Computed values

| compound | space group | case | method | remark | result | observed |
|---|---|---|---|---|---|---|
| Cr₇Mo | I4/mmm | +1% biaxial strain in the (001) plane | DFT (PBEsol) | without LO-TO splitting | highest Γ-point phonon frequency 329 cm-1 | - |
| ZnH4O2Br2 | C2/m | - | SevenNet-0 (machine-learned potential) | doubtful: it relaxed to a cell whose proportions differ from the given one's by over 8% | E_f -1.03 eV atom⁻¹ | ZnH4O2Br2 (phase not stated): formation enthalpy = -224 kcal/mol (298.15 K) |
| Cd₅S₂SeTe₂ | R3m | - | DFT-LDA | - | E_f -0.48 eV atom⁻¹ | - |
| Al₃BP₄ | P-4m2 | - | MS0 | - | E_f -0.55 eV atom⁻¹ | - |